First-principles data

| formula | system | functional | remark | IR band intensity per simulation cell (electric field along the surface normal) [km/mol] |
|---|---|---|---|---|
| clean, 2×1-reconstructed (001) face of silicon | band of the twist of SiH2 bonded to C and Ge (mixed with the rock of CH3 bonded to Si; one mode per cell) at the reacting site after the step SiH3CH3(g) → SiH2CH3* + H* (at neighbouring atoms of two dimers in one row (bare Si and bare Ge)), supercell cross-section 2.4 nm² | rev-vdW-DF2 | not checked against measurements; the product may have lower forms | 0.0 |
| hydroxylated (101) face of α-cristobalite SiO2 with 4.9 OH nm⁻² present as single silanols | band of the O-H stretch of OH bonded to Ru and Si (one mode per cell) at the reacting site after the step O-H* + Ru(EtCp)(dmpd) → O-Ru(EtCp)* + Hdmpd (dmpd = 2,4-dimethylpentadienyl), supercell cross-section 1.6 nm² | r²SCAN+rVV10 | not checked against measurements; the product may have lower forms | 7.7 |
| hydroxylated monoclinic HfO2(-111) slab carrying 2.3 bridging and 2.3 terminal OH groups per square nanometer | band of the bend of OH bonded to two Hf (the 3rd highest in wavenumber of 3 such; one mode per cell) at the reacting site after the step OH* + EtSH → SEt* + H2O, supercell cross-section 1.3 nm² | DFT-PBEsol | not checked against measurements; the product may have lower forms | 4.0 |
| AlN(10-10), with one NH2 on each top Al and one H on each top N | band of the symmetric N-H stretch of weakly hydrogen-bonded NH2 bonded to Al (3 modes per cell) at the reacting site after the step N-H* + HfCl4 → N-HfCl3* + HCl, 0.9 nm² cell | HSE06-D3(BJ) | not checked against measurements; the product may have lower forms | 17 |
| β-Si3N4(0001) surface terminated with 6.0 NH2 and 6.0 NH per nm² | band of the Si-N stretch of NH2 bonded to Si (mixed with the motion of the slab's own bonds; one mode per cell) at the reacting site after the step N-MoF5* + NH3 → N-MoF4(NH2)* + HF (earlier: MoF6 binds at N-H and loses F as HF; one surface proton had also moved), supercell cross-section 1.5 nm² | r²SCAN+rVV10 | not checked against measurements; the product may have lower forms; less sure, as it couples to atoms that were held | 17 |
| Ru(0001) with no preadsorbed species | band of the antisymmetric Ru-O stretch of O bonded to three Ru (4 modes per cell) at the reacting site after the step O2 → O* + O* (O2 dissociates at its O-O bond), supercell cross-section 1.0 nm² | DFT-PBEsol | not checked against measurements; the product may have lower forms | 0.2 |
| clean Si0.25Ge0.75(001)-2×1 | band of the Si-H stretch of SiH3 bonded to Si (one mode per cell) at the reacting site after the step SiH4(g) → SiH3* + H* (at the two atoms of one dimer (bare Si and bare Si)), 2.5 nm² cell | DFT-PBEsol | not checked against measurements; the product may have lower forms | 11 |
| hydroxylated (0001) surface of α-Al2O3 at a bridging OH coverage of 15.3 nm⁻² | band of the C-H stretch of CH3 bonded to O (one mode per cell) at the reacting site after the step O-H* + Hf(MeCp)2Me(OMe) → O-Hf(MeCp)2(OMe)* + CH4, supercell cross-section 1.4 nm² | DFT-PBEsol | not checked against measurements; the product may have lower forms | 18 |
| Ge(100)-(2×1):H with one H bonded to each Ge of every dimer | band of the scissor of CH2 bonded to C and N (mixed with the antisymmetric deformation of CH3 bonded to C; 3 modes per cell) at the reacting site after the step Ge-H* + Hf(NEtMe)4 → Ge-Hf(NEtMe)3* + HNEtMe, supercell cross-section 1.3 nm² | DFT-PBEsol | not checked against measurements; the product may have lower forms | 0.8 |
| Cu(111) with no preadsorbed species | band of the bend of NH bonded to C and two Cu (the 2nd highest in wavenumber of 4 such; one mode per cell) at the reacting site after the step aniline → NHPh* + H* (aniline dissociates at a bond to H), supercell cross-section 0.9 nm² | rev-vdW-DF2 | not checked against measurements; the product may have lower forms | 6.4 |